Calculated properties

Rh3Bi2S2 [R-3m]
functional: r²SCAN
second-order elastic constant C11: 133 GPa
second-order elastic constant C12: 84.5 GPa
second-order elastic constant C13: 79.1 GPa
second-order elastic constant C33: 207 GPa
second-order elastic constant C44: 53.0 GPa
second-order elastic constant C14: 2.3 GPa

TiFe2Pt3 [Pmmm]
functional: r²SCAN
mean Bader basin volume V_Bader of Ti: 9.2 Å³
mean Bader basin volume V_Bader of Fe: 10.4 Å³
mean Bader basin volume V_Bader of Pt: 18.6 Å³

CaLaNi6Pt2B2 [P6/mmm]
functional: r²SCAN
mean Bader basin volume V_Bader of Ca: 12.6 Å³
mean Bader basin volume V_Bader of La: 18.8 Å³
mean Bader basin volume V_Bader of Ni: 12.2 Å³
mean Bader basin volume V_Bader of Pt: 20.6 Å³
mean Bader basin volume V_Bader of B: 7.8 Å³

tetragonal VWIr6 [P4/mmm]
functional: r²SCAN
free-carrier plasma energy without interband screening: 5.58 eV
solar absorptance αs (opaque): 33 %
visible transmittance T_vis at a film thickness of 10 nm: 9 %
width of the energy range where the principal components of Re ε differ in sign: 0.00 eV
absorptive part ε2 of the interband dielectric function averaged from 800 to 2500 nm: 56